HSE06 run on CaO5Sn2 [P-1, No. 2], (0 0 1) face, O termination above Sn, from the bulk band edges finished: ionisation energy = 8.74 eV
r2SCAN run on Ba3P6Si4 [P2_1/m, No. 11], (1 0 -1) face, a half layer of Ba termination above Si, from the bulk band edges finished: ionisation energy = 2.72 eV
HSE06 run on Bi2Cs2MnS5 [Pnma, No. 62], (1 0 1) face, S termination above Mn, from the bulk band edges finished: ionisation energy = 5.08 eV
r2SCAN run on CaCrO6Te [P-31c, No. 163], (0001) face, a half layer of Ca termination above 3 O, from the bulk band edges finished: ionisation energy = 4.60 eV
r2SCAN run on B7Mg [Imma, No. 74], (0 1 1) face, 2 B termination above MgB2, from the bulk band edges finished: ionisation energy = 5.44 eV
HSE06 run on Ba2NbO6Sm [Fm-3m, No. 225], (1 0 0) face, SmNbO4 termination above O, from the bulk band edges (remark: 4f levels left out) finished: ionisation energy = 5.86 eV
HSE06 run on BaF4Mg [Cmc2_1, No. 36], (0 1 0) face, F termination above F and Ba, from the bulk band edges finished: ionisation energy = 9.89 eV
r²SCAN+rVV10 run on Ag2HgSe2SiTe2 [C2, No. 5], (0 0 1) face, a half layer of Hg termination above Te, from the bulk band edges finished: ionisation energy = 5.13 eV
r²SCAN+U run on Ba3VO5 [I4/mcm], (110) surface, ending in 2 O over Ba2V2O4, from the bulk band edges finished: ionisation energy = 3.48 eV
HSE06 run on BaCuO6Se2 [Pmn2_1, No. 31], (1 0 0) face, Cu termination above 2 O, from the bulk band edges finished: ionisation energy = 7.27 eV
r²SCAN+rVV10 run on Cs2CeCl6 [P-3m1], (10-10) surface, ending in CsCl over 2 Cl, from the bulk band edges finished: ionisation energy = 6.81 eV
HSE06 run on Bi10Mo3O24 [C2, No. 5], (1 0 0) face, BiO termination above O, from the bulk band edges finished: ionisation energy = 6.69 eV
HSE06 run on ZrSe3 [Cmcm], (110) surface, ending in Se over Se and Zr, from the bulk band edges finished: ionisation energy = 5.41 eV
HSE06 run on orthorhombic antiperovskite OSiSr3, (0 0 1) face, 2 Sr termination above Sr, from the bulk band edges finished: ionisation energy = 1.82 eV
r²SCAN+U run on NaUO3 [Pnma], (100) surface, ending in 2 O over NaO, from the bulk band edges finished: ionisation energy = 5.04 eV
HSE06 run on Cu2S2Se2SiZn [C2, No. 5], (0 0 1) face, a half layer of Zn termination above Se, from the bulk band edges finished: ionisation energy = 5.74 eV
HSE06 run on K2Be(SeO4)2·2H2O [P2_1/c, No. 14], (1 0 0) face, O termination above O and H, from the bulk band edges finished: ionisation energy = 8.37 eV
r2SCAN run on Al2O5Si [Pnnm, No. 58], (1 1 0) face, 2 O termination above a half layer of Al2Si2O2 and O, from the bulk band edges finished: ionisation energy = 9.57 eV
HSE06 run on C6H8Cl2O4Pb2 [P21/c], (011) surface, ending in Cl over Cl, half a plane of Pb, H, HO, H5O, C, PbH, C3O, C, CO and Cl, from the bulk band edges finished: ionisation energy = 7.88 eV
HSE06 run on hexagonal MnO3Sr [P6_3/mmc, No. 194], (10-12) face, a half layer of O termination above Mn, from the bulk band edges finished: ionisation energy = 6.96 eV
HSE06 run on ternary skutterudite Ge3Rh2Se3 [R-3, No. 148], (11-20) face, Ge2Se2 termination above Rh4Ge2Se2, from the bulk band edges finished: ionisation energy = 4.86 eV
HSE06 run on AgAuBa4O6 [Cmcm, No. 63], (1 1 0) face, Ag termination above O and 2 Ba, from the bulk band edges finished: ionisation energy = 3.93 eV
HSE06 run on Al2Ca4O11Si2 [C2, No. 5], (2 0 -1) face, a half layer of Ca termination above O, from the bulk band edges finished: ionisation energy = 6.36 eV
r2SCAN run on cubic O3SrZr [Pm-3m, No. 221], (2 1 0) face, a half layer of SrO termination above ZrO2, from the bulk band edges finished: ionisation energy = 4.74 eV
r²SCAN+rVV10 run on PSb3Sn2Zn2 [C2, No. 5], (1 0 0) face, a half layer of Sb termination above ZnSn, from the bulk band edges finished: ionisation energy = 4.70 eV
r2SCAN run on Ba2F6OTi [Cc, No. 9], (0 1 0) face, F termination above BaF, from the bulk band edges finished: ionisation energy = 7.67 eV
HSE06 run on Cu2Nb8O21 [C2/m], (110) surface, ending in O over O and Nb2O, from the bulk band edges finished: ionisation energy = 6.05 eV
r2SCAN run on N3NbSr2 [C2/c, No. 15], (0 0 1) face, N termination above Sr, from the bulk band edges finished: ionisation energy = 4.40 eV
r2SCAN run on elpasolite Rb2NaYF6 [Fm-3m], (100) surface, ending in half a plane of Rb2F2 over NaYF4, from the bulk band edges finished: ionisation energy = 7.40 eV
r²SCAN+U run on CoRuF6 [R-3], (01-12) surface, ending in half a plane of F over 2 F, CoRu, 2 F, 2 F and 2 F, from the bulk band edges finished: ionisation energy = 7.30 eV
HSE06 run on O3PbZr [Pbam, No. 55], (0 1 0) face, 2 O termination above O, from the bulk band edges finished: ionisation energy = 5.86 eV
HSE06 run on PS4V [C2/m, No. 12], (1 1 -1) face, S termination above S, P and V, from the bulk band edges finished: ionisation energy = 6.72 eV